DFT results

SrBiCr2O6 [P1]
functional: r²SCAN+U
C$_{44}$: 92.6 GPa
C$_{55}$: 92.2 GPa
C$_{66}$: 74.2 GPa
C$_{14}$: 0.1 GPa
C$_{15}$: 17.1 GPa
C$_{16}$: 12.5 GPa

Cs2US4 [I4/mmm]
functional: r²SCAN+rVV10
C$_{11}$: 94.1 GPa
C$_{12}$: 13.8 GPa
C$_{13}$: 11.8 GPa
C$_{33}$: 47.2 GPa
C$_{44}$: 2.1 GPa
C$_{66}$: 18.4 GPa